Calculated properties

Ti5VCo4 (P4/mmm, no. 123) by r²SCAN → plasma frequency 3.35 eV, rms Fermi velocity 2.96 ×10⁵ m/s, resistivity times mean free path 14.8 ×10⁻¹⁶ Ω m², lowest plasma frequency 2.21 eV, highest plasma frequency 3.79 eV, resistivity times mean free path along best axis 11.8 ×10⁻¹⁶ Ω m²
Ca5P3 (P63/mcm) by r²SCAN → plasma frequency 0.53 eV, rms Fermi velocity 2.26 ×10⁵ m/s, resistivity times mean free path 416 ×10⁻¹⁶ Ω m², lowest plasma frequency 0.37 eV, highest plasma frequency 0.75 eV, resistivity times mean free path along best axis 233 ×10⁻¹⁶ Ω m²
Ag8Zn4Ga (C2/m, no. 12) by r²SCAN → plasma frequency 7.43 eV, rms Fermi velocity 11.6 ×10⁵ m/s, resistivity times mean free path 10.7 ×10⁻¹⁶ Ω m², lowest plasma frequency 7.10 eV, highest plasma frequency 7.63 eV, resistivity times mean free path along best axis 10.4 ×10⁻¹⁶ Ω m²
Cu4Al (P21/m) by r²SCAN → plasma frequency 7.60 eV, rms Fermi velocity 9.72 ×10⁵ m/s, resistivity times mean free path 8.63 ×10⁻¹⁶ Ω m², lowest plasma frequency 6.44 eV, highest plasma frequency 8.95 eV, resistivity times mean free path along best axis 6.34 ×10⁻¹⁶ Ω m²
Li5Pd6Sn (Cmmm, no. 65) by r²SCAN → plasma frequency 5.08 eV, rms Fermi velocity 7.92 ×10⁵ m/s, resistivity times mean free path 16.2 ×10⁻¹⁶ Ω m², lowest plasma frequency 4.67 eV, highest plasma frequency 5.51 eV, resistivity times mean free path along best axis 14.3 ×10⁻¹⁶ Ω m²
Ca2PtGe (P21/m) by r²SCAN → plasma frequency 2.52 eV, rms Fermi velocity 4.54 ×10⁵ m/s, resistivity times mean free path 39.0 ×10⁻¹⁶ Ω m², lowest plasma frequency 1.05 eV, highest plasma frequency 4.01 eV, resistivity times mean free path along best axis 16.6 ×10⁻¹⁶ Ω m²
SrSb3Se6 (P21/m, no. 11) by r²SCAN+rVV10 → plasma frequency 1.34 eV, rms Fermi velocity 2.58 ×10⁵ m/s, resistivity times mean free path 74.6 ×10⁻¹⁶ Ω m², lowest plasma frequency 0.68 eV, highest plasma frequency 1.74 eV, resistivity times mean free path along best axis 46.0 ×10⁻¹⁶ Ω m²
Ti6O2N (P-31m, no. 162) by r²SCAN → plasma frequency 2.70 eV, rms Fermi velocity 2.23 ×10⁵ m/s, resistivity times mean free path 15.9 ×10⁻¹⁶ Ω m², lowest plasma frequency 2.66 eV, highest plasma frequency 2.78 eV, resistivity times mean free path along best axis 14.8 ×10⁻¹⁶ Ω m²
CaIrGe2Si (I4mm, no. 107) by r²SCAN → plasma frequency 4.50 eV, rms Fermi velocity 6.66 ×10⁵ m/s, resistivity times mean free path 17.1 ×10⁻¹⁶ Ω m², lowest plasma frequency 4.09 eV, highest plasma frequency 5.22 eV, resistivity times mean free path along best axis 12.3 ×10⁻¹⁶ Ω m²
SrPd2Bi2 (P4/nmm, no. 129) by r²SCAN+rVV10 → plasma frequency 3.98 eV, rms Fermi velocity 5.67 ×10⁵ m/s, resistivity times mean free path 19.4 ×10⁻¹⁶ Ω m², lowest plasma frequency 2.28 eV, highest plasma frequency 4.60 eV, resistivity times mean free path along best axis 14.9 ×10⁻¹⁶ Ω m²
PtAsSe (P213, no. 198) by r²SCAN → plasma frequency 3.98 eV, rms Fermi velocity 4.64 ×10⁵ m/s, resistivity times mean free path 15.4 ×10⁻¹⁶ Ω m²
Pt2InSi2 (C2/m, no. 12) by r²SCAN → plasma frequency 4.90 eV, rms Fermi velocity 8.41 ×10⁵ m/s, resistivity times mean free path 17.7 ×10⁻¹⁶ Ω m², lowest plasma frequency 4.46 eV, highest plasma frequency 5.36 eV, resistivity times mean free path along best axis 14.9 ×10⁻¹⁶ Ω m²
Nb2VSn (P42/mmc) by r²SCAN → plasma frequency 2.36 eV, rms Fermi velocity 1.67 ×10⁵ m/s, resistivity times mean free path 16.4 ×10⁻¹⁶ Ω m², lowest plasma frequency 2.25 eV, highest plasma frequency 2.57 eV, resistivity times mean free path along best axis 13.9 ×10⁻¹⁶ Ω m²
La2SiN3 (Cmce, no. 64) by r²SCAN → plasma frequency 3.21 eV, rms Fermi velocity 4.40 ×10⁵ m/s, resistivity times mean free path 21.9 ×10⁻¹⁶ Ω m², lowest plasma frequency 2.66 eV, highest plasma frequency 3.60 eV, resistivity times mean free path along best axis 17.6 ×10⁻¹⁶ Ω m²
LaAu2Zn (Pnma, no. 62) by r²SCAN → plasma frequency 2.38 eV, rms Fermi velocity 3.15 ×10⁵ m/s, resistivity times mean free path 29.4 ×10⁻¹⁶ Ω m², lowest plasma frequency 2.25 eV, highest plasma frequency 2.56 eV, resistivity times mean free path along best axis 26.8 ×10⁻¹⁶ Ω m²
Sr2AgAu4Ge3 (P-4m2, no. 115) by r²SCAN → plasma frequency 4.40 eV, rms Fermi velocity 6.95 ×10⁵ m/s, resistivity times mean free path 18.5 ×10⁻¹⁶ Ω m², lowest plasma frequency 3.64 eV, highest plasma frequency 4.74 eV, resistivity times mean free path along best axis 15.8 ×10⁻¹⁶ Ω m²